Computed values

r²SCAN gives off-center Cl on the Zr site in ZrAl (space group Cmcm, #63) (remark: not checked against measurements) a formation energy relative to the most stable Cl site in the extreme Zr-rich limit, where a native defect has zero formation energy of 3.22 eV, a formation energy relative to the most stable Cl site in the extreme Al-rich limit, where a native defect has zero formation energy of 0.54 eV and a formation energy relative to the most stable Cl site, at the midpoint of the chemical potential range of 1.88 eV.